[DFT-HSE06] BaSrSeS in R3m, (10-11) surface, ending in half a plane of Se over Sr, from the bulk band edges: electron affinity = 2.89 eV
[DFT-HSE06] AlGeTe3(0001) in P-31m, #162, terminated by 3 Te over Ge, from the bulk band edges: electron affinity = 4.04 eV
[DFT-r2SCAN] anosovite-type Ta3N5(110), terminated by 2 N over N, from the bulk band edges: electron affinity = 4.23 eV
[DFT-r2SCAN] GaZn2AgO4(110) in I-42m, #121, terminated by AgGaO2 over O, from the bulk band edges: electron affinity = 5.17 eV
[DFT-HSE06] GdOBr(001) in P4/nmm, #129, terminated by Br over Gd, from the bulk band edges: electron affinity = 2.27 eV
[DFT-HSE06] Na3VOS3 in Cmc21, (100) surface, ending in Na over S, from the bulk band edges: electron affinity = 3.09 eV
[r2SCAN+rVV10] VOF3(100) in P2_1/c, #14, terminated by F over O, from the bulk band edges: electron affinity = 6.45 eV
[DFT-HSE06] Au3SnP7 in P21/m, (010) surface, ending in half a plane of AuSnP over Au, from the bulk band edges: electron affinity = 4.22 eV